Computed values

| Compound | Symmetry | System | Theory | Remark | Result |
|---|---|---|---|---|---|
| diamond cubic Si | Fd-3m | As on Si's site next to B on Si's site, in its lowest form at each charge | r²SCAN | - | V_rel (q = 0) -15.2 Å³; formation energy sensitivity to equibiaxial tensile strain in the (001) plane for the defect with charge 0, ∂E_form/∂ε 116 meV/%; strain derivative of the defect formation energy for uniaxial stress along [110] (tensile strain positive), charge state 0, minimum over defect orientations 52 meV/%; highest slope of formation energy vs. tensile strain among defect orientations, uniaxial stress along [110], charge 0 57 meV/% |
| fcc Cu(001) / Ni-terminated CsCl-type NiAl(001) junction | - | layers listed bottom to top, 5:4 commensurate supercell, up to 0.7% strain, close-packed directions misaligned by 27° between successive crystals | LAK + Landauer transport | the same calculation in r2SCAN missed its lab check on sharp joins of pure metals; an idealized interface | area-normalized resistance 0.707 fΩ m²; mean electron reflection probability for incidence from the lower Cu 45.4 %; mean electron reflection probability, upper NiAl side 39.3 %; area-normalised Landauer conductance, G/A 0.5989 ×10¹⁵ S/m² |
| hydroxylated bixbyite Y2O3(111), with 3.1 bridging OH per nm² | - | surface O atom (bonded to 3 Y, and to Si of the adsorbate; level with the adsorbate-free surface's top heavy atom) beside the adsorbed product of the step O-H* + SiMe3(NMe2) → O-SiMe3* + HNMe2, coverage 0.52 per nm² | r²SCAN on r²SCAN+rVV10 geometries | the product may have lower forms | Bader atomic charge q(O) in the electronic ground state -1.59 e; q_Bader(O) with the core hole (hole charge included) -0.91 e |
| transition state of the gas-phase oxidative addition Ru(cymene) + H2O → RuH(cymene)(OH) | - | triplet path; cymene: p-cymene | ωB97X-D3(BJ) | - | O···H separation in the bond undergoing cleavage 1.42 Å; Mayer bond order of the scissile oxygen–hydrogen bond 0.34; Ru···O separation in the nascent bond 2.09 Å; Mayer bond order (MBO) of the Ru–O bond being formed 0.55; Ru···H separation in the nascent bond 1.64 Å; Mayer bond order (MBO) of the Ru–H bond being formed 0.61 |
| breakup of free Ge(OH)4⁺ into the OH⁺ fragment ion and its neutral partner Ge(OH)3 | - | - | ωB97M-V//ωB97X-D3(BJ) | not checked against measurements | energy of dissociation at 0 K 6.46 eV |
| Sc-doped monoclinic HfO2 (P21/c) with Sc on 6.25% of cation sites and charge-compensating vacancies on 1.56% of O sites | - | epitaxially strained to the (001) plane of the polar phase at -1% biaxial strain, in its own lowest-energy orientation, single Hf30Sc2O63 SQS | r²SCAN+rVV10 | not checked against measurements | mean static dielectric constant at fixed strain 16.6; zero-frequency out-of-plane permittivity, strain-clamped, with the long axis along the film normal and an in-plane twofold axis 14.5; mean optical dielectric constant 4.57; lowest principal static dielectric constant at constant strain 14.1; intermediate principal clamped static permittivity ε^S 17.6; highest principal static relative permittivity at constant strain 18.2 |
| Ru at the coincidence interface of Cu(111) with N-terminated wurtzite AlN(000-1) | - | one solute atom per 0.72 nm², matched at 13:9 surface cells, rotated by 13.9°, AlN strained by -2.2% and -2.2% | RPBE | the same calculation in r2SCAN missed its lab check; an idealized interface, with no sites tried inside the AlN; the fracture surfaces are metastable; a lower, rearranged form isn't counted; the conductor would break within itself first | free-surface minus interface segregation energy per solute atom (Rice-Wang, negative = embrittling), with the solute on the Cu fracture surface 0.28 eV |
| VSi2 | P6222 | (10-12) surface, outer planes as cut: VSi/Si/Si2/Si at depths of 0.0/0.4/0.8/1.3 Å | RPBE//rev-vdW-DF2 | not checked against measurements | surface formation energy (at mid-range chemical potentials) 2.3 J/m^2 |
| Ta | Im-3m | freestanding [110]-oriented nanowire, 0.44 nm in diameter,, 4 atoms in one repeat length | r²SCAN | magnetic here, unlike the bulk, perhaps spuriously | mean change in bond length after relaxation, relative to the as-cut structure -7.9 %; maximum transverse internuclear separation d_max in the wire 2.4 Å |
| gaseous isopropoxodimethylaluminium dimer ([AlMe2(OiPr)]2) | - | Al atom (bonded to 2 O and 2 C; one of 2 alike), gas phase, single molecule | RPBE ΔSCF on r²SCAN+rVV10 geometries | its lab check passed, but lacked some of these elements | Al 2p3/2 core-level shift with respect to Al bound to 3 Cl atoms in gaseous AlCl3 -3.63 eV |
| bare Ru(0001) vs. methylated amorphous SiO2 standing in for SiOCH, σ(Si-CH3) = 2.8 nm⁻², σ(OH) = 1.4 nm⁻² | - | initial uptake of bis(ethylcyclopentadienyl)ruthenium after the inhibitor N,N-dimethylaniline (100 Pa; a layer with a one-molecule gap in each cell wherever it stays), 10 Pa precursor partial pressure | transition-state theory on r²SCAN+rVV10 (no better than guessing on published processes) | this method missed its lab check on sticking probabilities; first steps on ideal surfaces, not a film's selectivity; one patch of a glass that a learned potential made; the slab may have a lower form; this approach missed its lab check on selectivity; uptake on Ru(0001) is rough; uptake on SiOCH may be too high | log10 of the uptake rate ratio of Ru(0001) to SiOCH at 250 °C 18.6; log10 of the uptake rate ratio of Ru(0001) to SiOCH at 350 °C 15.6 |
| intermetallic Ni2Al3 | P-3m1 | Ni(i) | LAK + defect scattering theory | not checked against measurements | direction-averaged residual resistivity per atomic percent in the dilute limit 9.98 μΩ cm per at.% |
| the gas-phase silylation Nb(CH3)3Cl2 + SiH4 → Nb(SiH3)(CH3)3Cl + HCl | - | - | transition-state theory with Eckart tunneling on ωB97M-V//ωB97X-D3(BJ) | not checked against measurements | log10(k_∞/k_coll) at 100 °C -28.1; log10(k_∞/k_coll) at 200 °C -22.9; log10(k_∞/k_coll) at 300 °C -19.4; log10(k_∞/k_coll) at 400 °C -16.9 |
| gas-phase dissociative electron attachment e⁻ + MoO2Cl(OiPr) → MoOCl(OiPr)⁻ + O | - | - | PBE0-D3(BJ)//ωB97X-D3(BJ) | not checked against measurements | minimum energy thermochemically required for the reaction at 0 K 4.76 eV |
| amorphous In-Ga oxide (In:Ga = 3:1) | - | O atom (bonded to 2 In and 1 Ga; to 3 In and 1 Ga without the defect; 2.83 Å from the defect) at interstitial H (charge -1; as H on metal; nearest metals In at 1.9 Å, In at 2.0 Å, Ga at 2.8 Å, Ga at 3.2 Å and In at 3.4 Å) | r²SCAN | not checked against measurements; a learned potential made the glass; usually not the lowest form at this charge; without the cell's charged background, about 0.2 eV higher per unit of positive charge; with the core hole its sign may differ | initial-state oxygen 1s core-electron binding energy minus its mean value in the film without defects -0.09 eV; O 1s BE shift (initial state only, same atom, defective minus pristine) -0.05 eV |
| Ni(tmeda)Cl2 adsorbed on Al/Ni-terminated NiAl(110) | - | tmeda: tetramethylethylenediamine | rev-vdW-DF2 | - | d_min(Cl–Al), adsorbate Cl to surface Al 2.34 Å; d_min(Cl–Ni), adsorbate Cl to surface Ni 2.52 Å; longest nickel-nitrogen bond length in the adsorbate 2.15 Å; d_C–N of the adsorbed species 1.48 Å; r(C–C) within the adsorbate 1.51 Å; longest nickel-chlorine bond length in the adsorbate 2.32 Å |